DFT results

CH3CH(CH3)OH* → CH3C(CH3)OH* + H* on ethylbenzene-precovered Ru(0001) (1.3 molecules/nm²), 1.59 nm² cell, PhEt: ethylbenzene | r²SCAN+rVV10//rev-vdW-DF2 (remark: the same calculation in rev-vdW-DF2 missed its lab check on clean surfaces' barriers; the clean surface's cell may differ in width) | transition-state destabilisation relative to the clean surface, both energies referenced to the gas (positive = less stable) 0.11 eV